When CdZn6O7 (C2/m) is calculated with DFT-HSE06, the calculated minimum direct energy gap is 2.265 eV.
When SnZrPb2O6 (Pmm2) is calculated with PW91, the calculated minimum direct energy gap is 2.249 eV.